Calculated properties

With RPBE//rev-vdW-DF2, we obtain for the reaction Si2H6* → 2 SiH3* on Si-terminated C54-TiSi2(111) precovered with 15.4 F per nm² (periodic surface cell of 1.36 square nanometres) (remark: the layer has a lower arrangement that the search missed; the surface itself rearranges; counts from the reactant's rearranged layer; the top may be too high, as its layer is in a higher form than the reactant's; may include a further rebuilding of the surface; only an estimate, as no saddle converged) an apparent activation barrier, referenced to the gas-phase reactant of 3.47 eV. With rev-vdW-DF2, we obtain for the elementary step cyclo[CH2CH2CH2CH2CH2]_ads → cyclo[CH2CH2CH2CH2CH]_ads + H_ads at the Si-terminated Mo5Si3(110) surface (remark: this method missed its lab check) a transition-state energy relative to the adsorbed reactant of 1.01 eV and an apparent activation barrier, referenced to the gas-phase reactant of 0.55 eV.